Crystal	Space group	System	Method	Remark	Result
β-Si3N4	P63/m	Sb on Si's site, charge -1	DFT (r2SCAN)	such values missed their lab check	N 1s XPS binding energy shift from the pristine host (initial-state approximation, one atom 5.0 Å away from the defect center) -0.71 eV; N 1s XPS binding energy shift from the pristine host (initial-state approximation, one atom 5.3 Å away from the defect center) -0.84 eV
wurtzite GaN	P6_3mc	W interstitial, q = +4	DFT (r2SCAN)	such values missed their lab check	N 1s XPS binding energy shift from the pristine host (initial-state approximation, one atom 1.8 Å away from the defect center) 2.95 eV; mean N 1s BE shift vs. defect-free bulk in the initial-state approximation (2 atoms 2.2 Å from the defect centre, lower-valued of 2 groups at this distance) 2.31 eV; average initial-state N 1s core-level shift (CLS, binding-energy scale) from pristine bulk for 2 atoms in the shell 2.2 Å from the defect center, higher in value of the shell's 2 environments 2.47 eV; N 1s XPS binding energy shift from the pristine host (initial-state approximation, one atom 2.8 Å away from the defect center) 1.85 eV; N 1s XPS binding energy shift from the pristine host (initial-state approximation, one atom 3.7 Å away from the defect center) 1.45 eV
wurtzite AlN	P6_3mc	complex of a S-on-N substitution and the N self-interstitial, q = 0	DFT (r2SCAN)	such values missed their lab check	N 1s XPS binding energy shift from the pristine host (initial-state approximation, one atom 1.7 Å away from the defect center) -0.13 eV; N 1s XPS binding energy shift from the pristine host (initial-state approximation, one atom 2.6 Å away from the defect center) 0.05 eV; mean initial-state N 1s binding energy shift of 2 atoms at 2.9 Å from the defect centre, relative to the pristine crystal -0.08 eV; mean initial-state N 1s binding energy shift of 2 atoms at 3.0 Å from the defect centre, relative to the pristine crystal -0.12 eV; mean initial-state N 1s binding energy shift of 2 atoms at 3.2 Å from the defect centre, relative to the pristine crystal 0.17 eV; N 1s XPS binding energy shift from the pristine host (initial-state approximation, one atom 3.3 Å away from the defect center) 0.09 eV